Simulation summary

Formula & Space group & System & Method & Remark & Result \\
\hline
AuTa$_{4}$C$_{3}$ & P6$_{3}$/mmc & B$_{\mathrm{C}}$ (site 2 of 2), 5.56% B doping & r2SCAN meta-GGA & - & length of lattice vector a 3.139 angstrom; cell length c 24.32 angstrom; average nearest-neighbor distance at the 6-coordinate dopant site 2.214 angstrom; atomic volume change ΔΩ/Ω$_{0}$ 0.329 % \\
CrAg$_{2}$O$_{2}$ & P$\bar{3}$m1 & neutral V$_{\mathrm{Cr}}$, cell size N$_{atoms}$ = 35 & PBEsol+DMFT & - & largest long-lived d-shell local moment in the paramagnetic state 2.462 μ_B; highest instantaneous on-site magnetic moment of the d electrons 2.742 μ_B \\
Al$_{4}$Fe$_{2}$Sc & I4/mmm & Tl$_{\mathrm{Al}}$, 1 in every 16 substituted & r²SCAN+rVV10 & doubtful: it includes the strain energy of another functional's geometry & ΔE$_{sub}$ 1.60 eV \\
Sn$_{2}$ZnCdRb$_{4}$ & C2/m & - & HSE06 hybrid DFT & - & calculated max. energy gap near E$_{F}$ 0.634 eV; calculated energy gap between occupied and unoccupied states 0.634 eV \\
Rh$_{2}$EuGe$_{2}$ & I4/mmm & - & MACE-MPA-0 (machine-learned potential) & - & volume per atom 18.8 Å^3/atom \\
AlNiCoFe & F$\bar{4}$3m & neutral Ni$_{\mathrm{Fe}}$, cell size N$_{atoms}$ = 32 & DFT (PBEsol) & - & N(E) within ~0.4 eV of E$_{F}$ 0.922 states/eV per atom; spin polarisation of the electronic states near the Fermi level -54.21 %; net spin magnetic moment per cell 31.74 μ_B; maximum site-projected spin moment 2.758 μ_B \\
CrTaGe & - & (10-10) film, roughly 12 angstroms thick, using the ordered phase's crystallographic axes, outermost tantalum atoms replaced by zirconium & HISS & - & N(E) within ~0.2 eV of E$_{F}$ 0.283 states/eV per atom; spin polarisation of the electronic states near the Fermi level -55.44 %; maximum site-projected spin moment 3.047 μ_B \\
LaNi9In2 & P4/mbm & (100) surface, 4.1 Å film & r2SCAN meta-GGA & - & E$_{surf}$ 1.79 J/m^2 \\
In$_{4}$Rh$_{2}$IrBa & C2/m & - & HSE06 hybrid DFT & - & volume per atom 22.6 Å^3/atom \\
Ta2Pd9Au & P4/mmm & neutral Pd-on-Ta antisite, 24-atom cell & rSCAN & - & N(E) within ~0.4 eV of E$_{F}$ 0.637 states/eV per atom \\
Sc2NiAg & P4/mmm & (110) surface, 9.0 Å film & DFT-LDA & - & WF 3.60 eV \\
Ni$_{2}$Co$_{7}$Ir(100) & C2/m & d$_{slab}$ = 12.5 Å & DFT (PBEsol) & - & ⟨d$_{NN}$⟩ 2.408 angstrom; film thickness (nucleus to nucleus) 11.09 angstrom; shortest interatomic distance 2.369 angstrom \\
AuNbHf & P4/nmm & neutral V$_{\mathrm{Nb}}$, cell size N$_{atoms}$ = 24 & r2SCAN meta-GGA & - & average outward breathing displacement of the defect's nearest neighbours -0.006 angstrom; maximum change in position of a host atom 0.063 angstrom \\
La$_{6}$CSb$_{2}$(111) & Fm$\bar{3}$m & d$_{slab}$ = 5.8 Å & r²SCAN+D3(BJ) & - & E$_{surf}$ 0.84 J/m^2 \\
GaTi$_{3}$CN & P$\bar{3}$m1 & neutral V$_{\mathrm{Ti}}$ (next to 3 N), 48-site supercell, all Δμ = 0 relative to the elemental phases & r2SCAN meta-GGA & - & defect formation energy 3.09 eV \\
SrCa5Se6 & C2/m & (010) surface, 12.6 Å film & r2SCAN meta-GGA & - & E$_{surf}$ 0.91 J/m^2 \\